Calculated properties

The etch step (*O)2SiF2 + H2O(g) → (*O)SiF2(OH) + *OH (H2O breaking the Si-O back bond; once the site has reacted with 1 HF) on amorphous SiO2 surface with 1.4 free OH/nm² (Si center, neighbors before reaction F (1.58 Å), F (1.58 Å), O (1.59 Å) and O (1.60 Å), scission of the 1.60 Å bond, 1.45 nm² cell) was studied in r2SCAN+rVV10 (remark: one patch of a glass that a learned potential made; one site of one small amorphous model; the surface is metastable, as it has a lower form; charges from the smooth valence density), where its transition-state Bader charge summed over all atoms of the incoming gas equals -0.04 e and its sum of the Bader charges of the atoms from the gas phase (products adsorbed) equals -0.13 e.